Calculated properties

HSE06 ΔSCF on r2SCAN+rVV10 geometries predicts that a surface O atom (bonded to H and Zn; accepting an H bond from O; 0.7 Å above the adsorbate-free surface's top heavy atom) beside intact adsorbed H2S on hydroxyl-covered wurtzite-type ZnO(0001) bearing 5.6 bridge-bonded OH groups per square nanometer (coverage = 0.92/nm2) (remark: its lab check passed, but had no case like this; the slab has an unscreened polarization field; the slab's own field lowers the top's lines by roughly 0.2 eV against the substrate's; at best metastable, as a reacted form is lower; a bond of the surface opens) has an O 1s BE (vs. E_vac of the adsorbate-free surface, one-point calibration to experiment) of 533.73 eV and a XPS chemical shift of O 1s from the substrate component of 0.62 eV.
harmonic transition-state theory on RPBE//rev-vdW-DF2 gives the reaction Rh(C2H4)2(acac)* → Rh(CH3C(O)CHC(CH2)O)(C2H4)2* + H* on Rh(111) precovered with 1.3 acac per nm² (1.57 nm² cell, acac: acetylacetonate) (remark: any barrier to entering the layer is left out; may be too fast, as any rise to the separated fragments isn't counted) a log10(s_r) at 300 °C, with s_r the reactive sticking coefficient without blocking by the layer of -21.3.
HSE06 on r2SCAN+rVV10 geometries gives a bilayer of MoSiGeN4 (N-Si-N-Mo-N-Ge-N from the bottom) on WSi2N4 in AbBcBbA CbBaBbC stacking (bottom-up stacking notation, uppercase anions, strained into a commensurate 1×1 cell) (remark: not checked against measurements) an E_VBM(Γ) − E_vac (top side) of -6.049 eV, a share of the VBM partial charge density in layer 1 from the bottom of 98 %, a share of the VBM partial charge density in layer 2 from the bottom of 2 %, an energy of the conduction band bottom at K with the top-side vacuum level set to zero of -4.217 eV, a layer 1 contribution to the CBM (layers counted from the bottom) of 0.00 % and a layer 2 contribution to the CBM (layers counted from the bottom) of 100 %.
r2SCAN+rVV10 gives the band of the Ga-O stretch of OH bonded to Ga (one mode per cell) at the reacting site before the step O-H* + O-SiH2(NHtBu)* → (O)2SiH2* + tBuNH2 (earlier: SiH2(NHtBu)2 binds at O-H and loses NHtBu as tBuNH2) on amorphous InGaZnO4 with a surface OH density of 6.9 nm⁻² (lateral cell size 1.2 nm²) (remark: not checked against measurements; one small patch, and a learned potential made the glass) an infrared intensity per cell for polarization perpendicular to the surface of 3.6 km/mol.
HISS predicts that La on Al's site in alpha-Al2O3 (R-3c) (net spin 2 μB at charge +2 and 1 μB at charge +1) (remark: the carrier changes its orbital on the way; such barriers missed their lab check, and real ones can be far lower) has a Marcus barrier height for hole trapping at the defect with charge +1 of 0.10 eV.
binary-encounter-Bethe (BEB) theory on G0W0 levels//ωB97X-D3(BJ) gives gaseous MoCl3(NH2) (name: amidotrichloromolybdenum) (remark: not checked against measurements) a total electron impact ionisation cross-section at 70 eV of 18.3 Å², a total electron impact ionisation cross-section at 100 eV of 17.6 Å², a total electron impact ionisation cross-section at 200 eV of 13.8 Å², a total electron impact ionisation cross-section at 500 eV of 7.99 Å² and a total electron impact ionisation cross-section at 1000 eV of 4.81 Å².
HSE06 ΔSCF on r2SCAN geometries gives Y on Zr's site next to interstitial H in ZrSiO4 (I41/amd) (charge 0, atom: Y with 8 O at 2.20 to 2.52 Å, part of the defect) (remark: such values missed their lab check, which had only other elements) an Y 3d core-level binding energy shift relative to substitutional Y on the Zr site in charge state -1 of 0.50 eV.
DD-PBE0 on HSE06 geometries gives the W-H pair (W_{Hf}–H_{i}) in ordered Hf0.5Zr0.5O2 (Pc) (polar orthorhombic phase, Hf and Zr in alternate (001) planes, charge +1, spin 1, about C1 symmetry, nucleus: O with 1 W at 2.07 Å, 2 Zr at 2.15 to 2.28 Å and 1 Hf at 2.23 Å, 2.07 Å from the atom with the most spin) (remark: the sign means little, as η is near 1) a ¹⁷O NQCC of 1.60 MHz.
ωB97M-V/C-PCM//B3LYP-D4 gives the cleavage of the Si(OH)-Si backbond by NH2O⁻ in water at a corner of the H-capped Si10 cage model of Si(111) (associative attack at 1 molar etchant, with 3 more water molecules included explicitly) (remark: this method missed its lab check) a Gibbs free energy barrier at 25 °C (largest rise from the reactants or any preceding minimum) of 42.7 kJ mol⁻¹ and a base-10 logarithm of the per-bond Eyring rate in s⁻¹ at 25 °C and an etchant concentration of 1 mol L⁻¹ of 5.3.
PBE0-D3(BJ)/SMD//B3LYP-D4 predicts that the formation of Al(OH)2(NH2)(H2O) and AlF2(OH)(H2O) from HF and Al(OH)2(NHAlF(OH)(H2O))(H2O) in aqueous solution (1 M undissociated species in pure water, implicit solvent only) (remark: checked against only a few measurements; the continuum hydrates HF too weakly) has a Gibbs free energy of reaction at 25 °C of -80.3 kJ mol⁻¹.
PW6B95-D3(BJ)//ωB97X-D3(BJ) gives the vapor-phase oxidative insertion of the acetylacetonate complex Rh(acac) into HF yielding RhH(acac)F (acac: acetylacetonate) (remark: the same calculation in ωB97M-V missed its lab check on transition metals' reaction enthalpies; a ground state's spin is unsure) an enthalpy change from reactants to products at 298 K of -83.9 kJ mol⁻¹.
ωB97M-V/SMD//B3LYP-D4 predicts that TS2, aqueous hydrolysis of Si-N by water in the cluster Si(NH2)3-NH2 (silicon nitride model) (6 further explicit waters, in pure water, associative path; at this point: Si-N breaks) has a Si-N WBO (bond to leaving group) of 0.16, an IAO charge on the central Si atom of 1.77 e and a leaving-nitrogen IAO charge of -0.84 e.
B2GP-PLYP-D3(BJ)//ωB97X-D3(BJ) predicts that the gas-phase dissociation Ti(SiH3)(NMe2)3 → Ti(NMe2)3 + SiH3 (remark: not checked against measurements) has an energy required to break the bond at T = 0 K of 2.71 eV.
RPBE-D3//r2SCAN+rVV10 gives OH adsorbed on the clean β-Si3N4(10-10) surface (molecularly adsorbed at 0.76 per nm²) (remark: not checked against measurements) a ΔE_ads (negative means binding) of -5.37 eV.
r2SCAN+rVV10 gives the reaction Sn-O + H2 → Sn-H + H-O of one molecule with one Sn-O bond in amorphous SnO2 (at one 2.03 Å bond picked as typical, with the attacked Sn bonded to 6 O, and the leaving O to 3 Sn at angles of 107° and 127° to the bond) (remark: a learned potential made the glass) a ZPE(pre-reaction complex) − ZPE(free molecule) − ZPE(empty glass) of 0.17 eV.
RPBE on r2SCAN geometries predicts that vacancy-mediated Cd diffusion in molybdenum monocarbide (P-6m2) (substitutional on the C site, paired with a C vacancy, chemical potentials limited by the elemental phases or spontaneous vacancy formation, competing compounds neglected) (remark: the same calculation in r2SCAN missed its lab check; an upper bound; diffusion in real samples may be far faster) has a diffusion activation energy at the equilibrium vacancy concentration under Mo-rich conditions of 3.28 eV and a diffusion activation energy at the equilibrium vacancy concentration under C-rich conditions of 3.65 eV.
RPBE-D3//r2SCAN+rVV10 gives BCl3 adsorbate on a clean InAs(110) substrate (molecularly adsorbed at 0.64 per nm²) (remark: the same calculation in r2SCAN+rVV10 missed its lab check) a ΔE_ads (negative means binding) of -0.92 eV.
r2SCAN gives an added magnesium atom in amorphous SiOₓ at x = 1.75 (in the 0 charge state, mean over the most stable site of each cell) (remark: this method missed its lab check; the glass is a bond-switching model) a first-neighbour distance of the Mg atom of 1.83 Å.
r2SCAN predicts that an O atom (bonded to 1 In, 1 Ga and 2 Zn; to 1 In, 1 Ga and 1 Zn without the defect; 2.77 Å from the defect) at an O vacancy with one H 2.1 Å away (charge -1; as H on metal; the missing O was bonded to 2 Ga and 1 Zn; the metals nearest to the vacant site are Ga at 1.4 Å, Ga at 1.4 Å, Zn at 2.1 Å, In at 3.1 Å and Zn at 3.1 Å) in amorphous 1:1:2 indium-gallium-zinc oxide (remark: such values missed their lab check; a learned potential made the glass; metals trap two of the electrons, and in HSE06 such forms are almost never as stable as charge +1) has a nuclear quadrupole coupling constant C_Q of ¹⁷O of 2.50 MHz and an electric field gradient asymmetry parameter of 0.45.
HSE06 gives the Fe-vacancy pair (Fe_{Ga}–Va_{N}) in wurtzite gallium(III) nitride (P6_3mc) (net magnetization 5 μB (q = +3), 4 μB (q = +2), metastable geometry for q = +2) (remark: such energies were too low in their lab check) a vertical emission energy for radiative electron capture at charge state +3 of 1.85 eV and a vertical excitation energy from the VBM to the defect level, initial charge state +3 of 1.36 eV.
HISS gives B on Ge's site next to a vacancy of Ge in zinc-blende SiGe (F-43m) (an ordered alloy, net spin 0 μB at charge -1 and 1 μB at charge -2, in a metastable form at charge -1) (remark: the same atoms are lower as another defect; the spin is unsure; the pair isn't bound at some charges; other motions may carry the capture; such barriers missed their lab check, and real ones can be far lower) a Marcus-theory energy barrier to electron capture, initial charge -1 of 0.13 eV.
r2SCAN+rVV10 on rescaled r2SCAN geometries gives P bound to the Al vacancy in Mo3Al (Pm-3n) (P coordination: 12 Mo, incl. E_f(V_Al) vs. elemental Al, P source: PH3, H2 released) (remark: not checked against measurements) an energy of solution ΔE_sol (ZPE not included) of -0.05 eV and an energy of solution corrected for zero-point vibrations using r2SCAN frequencies of -0.24 eV.
r2SCAN gives the S-vacancy pair (S_{O}–Va_{Ga}) in beta-gallia (CN(Ga site) = 4 O at 1.84 Å on average, CN(O site) = 3 Ga at 1.91 Å on average, total moment 0 μ_B in the -1 charge state and 1 μ_B in the -2 charge state, using the metastable structure of the -1 charge state) (remark: the same atoms are lower as another defect; one charge is never the lowest (negative U); this method missed its lab check) a (-/2-) CTL above the VBM of 1.61 eV and a (-/2-) CTL below the CBM of 1.41 eV.
RPBE gives S diffusion in bulk Ir (remark: the same calculation in r2SCAN missed its lab check) a Q = E_f + E_m (E_f = 0 if no defect must form) of 2.62 eV.
r2SCAN predicts that a Ga atom (bonded to 5 O at 1.84 to 2.02 Å) in amorphous GaZnO_x (Ga/Zn = 2/1) (pristine, quenched model 7) (remark: such values missed their lab check; a learned potential made the glass) has a nuclear quadrupole coupling constant C_Q of ⁷¹Ga of -17.4 MHz and an electric field gradient asymmetry parameter of 0.55.
PBEsol gives the band of the bend of SiH bonded to three Si (2 modes per cell) beside the reacting site before the step H2O(g) → OH* + H* (at two bonded surface atoms (bare Si and bare Si)) on otherwise H-covered Si(110) (1.3 nm² cell) an intensity-weighted harmonic frequency ΣI_iω_i/ΣI_i of 589 1/cm.
r2SCAN gives the Mg-Zn pair (Mg_{In}–Zn_{In}) in c-indium sesquioxide (charge 0, on the In site with 6 O at 2.13 to 2.23 Å, atom: Zn with 5 O at 1.99 to 2.20 Å, part of the defect) a net Bader charge on Zn in the ground state of 1.33 e.
r2SCAN+rVV10 gives Sr-substituted polar orthorhombic ZrO2 with Sr on 6.25% of cation sites and 3.12% of the O sites vacant to compensate it ((001) film, equibiaxial strain -2%, one SQS realization (Zr30Sr2O62), lowest unconstrained path found for polarization switching in 32 f.u.) (remark: not checked against measurements; the path passes a structure below both polar states) a polarization reversal barrier of 10.2 meV per formula unit.
ωB97X-D3(BJ) gives gaseous YCp2Br (name: bromobis(cyclopentadienyl)yttrium) a stockholder (Hirshfeld) charge on Y of 0.57 e, a net Hirshfeld charge per cyclopentadienyl (Cp) ligand of -0.11 e and a stockholder (Hirshfeld) charge on Br of -0.35 e.
r2SCAN+rVV10 on rescaled r2SCAN geometries gives B trapped at a vacancy of Pt in PtAl2 (Fm-3m) (remark: not checked against measurements; the lowest interstitial has a host atom off its site, which may take a high barrier to reach; in the undisturbed crystal it would dissolve less, bind to vacancies much more strongly and perhaps move faster) a log10 of the vacancy-to-host-atom ratio at which half of the boron is trapped at 100 °C of -34.4, a log10 of the vacancy-to-host-atom ratio at which half of the boron is trapped at 400 °C of -18.9 and a log10 of the vacancy-to-host-atom ratio at which half of the boron is trapped at 800 °C of -11.8.
LAK on r2SCAN geometries predicts that an O atom (bonded to 2 In and 2 Zn; 3.75 Å from the defect) at an O vacancy holding one H (charge +1; as H on metal; the missing O was bonded to 3 In and 1 Zn; nearest metals In at 1.8 Å, In at 2.0 Å, Zn at 2.2 Å, In at 2.4 Å and In at 3.4 Å) in amorphous InZnO_x (In/Zn = 5/1) (remark: such values missed their lab check; a learned potential made the glass; includes a lasting rearrangement of the glass) has a nuclear quadrupole coupling constant C_Q of ¹⁷O of 1.80 MHz.
HSE06 on r2SCAN geometries gives an In atom (bonded to 5 O; 3.54 Å from the defect) at an O vacancy with one H 3.0 Å away (charge -1; as H on metal; the missing O was bonded to 1 In and 3 Zn; the metals nearest to the vacant site are Zn at 1.4 Å, Zn at 1.5 Å, In at 2.1 Å, Zn at 2.5 Å and Zn at 3.2 Å) in amorphous InZnO_x (In/Zn = 1/3) (remark: such values missed their lab check, which had only other elements; a learned potential made the glass; it may ionize in a larger cell; metals trap two of the electrons, and in HSE06 such forms are almost never as stable as charge +1) a quadrupole coupling constant C_Q of ¹¹⁵In of -185 MHz.